{"compound": "vertical MoxW1−xSe2 (x = 0.75)/BiClTe heterostructure of monolayers", "method": "r2SCAN+rVV10 with HSE06 band edges", "remark": "this method failed a lab check: barrier for holes", "valence band offset Ev(BiClTe) − Ev(Mo0.75W0.25Se2) [eV]": -0.419}
{"compound": "tetragonal NbP (103) with a CrSi2-type TaGe2 (10-10) overlayer, fit 2", "method": "r2SCAN+rVV10", "separation work [J/m2]": 2.45, "shortest nearest-neighbour distance across the interface [Å]": 2.42, "Φ(TaGe2) − Φ(NbP) [eV]": -0.997}
{"compound": "orthorhombic AlGaN2 (100) [wurtzite (11-20)] deposited on monoclinic LaTaO4 (001)", "method": "r2SCAN+rVV10 with HSE06 band edges", "valence band offset Ev(AlGaN2) − Ev(LaTaO4) [eV]": 1.86, "conduction band offset Ec(AlGaN2) − Ec(LaTaO4) [eV]": 1.25}
{"compound": "Ia-3 Lu2O3(100) on R-3 ZnPdF6(01-12)", "method": "r2SCAN+rVV10", "separation work [J/m2]": 1.88, "shortest nearest-neighbour distance across the interface [Å]": 1.85, "dipole potential step across the interface [eV]": -3.04}
{"compound": "F-43m CdS(100) on Pmmm KAuO2(010)", "method": "r2SCAN+rVV10 with HSE06 band edges", "valence band offset Ev(CdS) − Ev(KAuO2) [eV]": 0.424, "conduction band offset Ec(CdS) − Ec(KAuO2) [eV]": -0.366}
{"compound": "interface of In0.0625Ga0.9375P0.1875Sb0.8125 with CdSe, coherently strained to (110)-oriented Cd0.75Mg0.25Se", "method": "HSE06+SOC", "remark": "this method failed a lab check: barrier for electrons", "conduction band offset Ec(CdSe) − Ec(In0.0625Ga0.9375P0.1875Sb0.8125) [eV]": -0.439}
{"compound": "Im-3m Nb(110) on P63/m Nb3S4(10-10)", "method": "r2SCAN+rVV10", "separation work [J/m2]": 3.34, "shortest nearest-neighbour distance across the interface [Å]": 2.50, "Φ(Nb) − Φ(Nb3S4) [eV]": -0.489}
{"compound": "vertical WSeS/In2Se3-tet heterostructure of monolayers", "method": "r2SCAN+rVV10", "interlayer binding energy [meV/Å²]": 14.7, "interfacial distance [Å]": 3.45, "interlayer dipole step [eV]": 0.0206}